{"formula": "In7GaP8", "sg": "Fmm2", "case": "neutral P antisite on the In site (site 2 of 3), 32-atom cell, chemical potentials of the pure elements", "xc": "AM05", "remark": "doubtful: it includes the strain energy of another functional's geometry", "formation energy [eV]": 2.25}
{"formula": "Ra2CaWO6", "sg": "Fm-3m", "xc": "DFT-PBEsol", "lowest optical phonon at the zone centre (negative if imaginary) [cm⁻¹]": 61.52, "mean electronic relative permittivity": 4.597, "long-wavelength refractive index (mean over directions)": 2.144, "birefringence (extraordinary less ordinary index)": 0.000}
{"formula": "Ni2In3", "sg": "P-3m1", "xc": "PBEsol+DMFT", "largest lasting moment of a d shell in the paramagnet [μB]": 0.042, "largest instantaneous moment of a d shell [μB]": 0.953}
{"formula": "B19 TiAu", "case": "(100) surface plane, 13.8 Å slab", "xc": "hybrid DFT (HSE06)", "theoretical band gap [eV]": 0.00}